Simulation summary

formula & space group & functional & remark & E$_{form}$ [eV atom⁻¹] & experiment \\
\hline
TiMo$_5$Ir$_2$ & P$\bar{4}$m2 & r2SCAN meta-GGA & - & -0.2 & - \\
ScRh$_3$C & Pm$\bar{3}$m & GAM & - & -0.3 & - \\
ZnPtNi$_2$N & P4/mmm & r2SCAN meta-GGA & - & -0.1 & - \\
FrScTe2 & P63/mmc & HSE06 hybrid DFT & - & -1.4 & - \\
ScMgAl & Imma & DFT (PBEsol) & - & -0.2 & - \\
Cu$_3$Sn & I4/mmm & HSE06 hybrid DFT & - & 0.0 & Cu3Sn (ε): formation enthalpy -30 kJ/mol \\
TaSi3Ge4 & R3m & DFT-LDA & doubtful: it includes the strain energy of another functional's geometry & 0.4 & - \\
Ca$_2$Rh$_3$As & R$\bar{3}$m & optB88-vdW & doubtful: it includes the strain energy of another functional's geometry & -0.7 & - \\
MoV$_2$S$_4$Se$_2$ & P$\bar{3}$m1 & rVV10 & - & -0.8 & - \\
InGa$_3$As$_2$N$_2$ & Pm & DFT (PBEsol) & - & -0.1 & - \\
In$_4$SnSb & P4/mmm & r2SCAN meta-GGA & - & 0.1 & - \\
Sc$_3$InS$_6$ & R3 & MS1 & - & -1.7 & - \\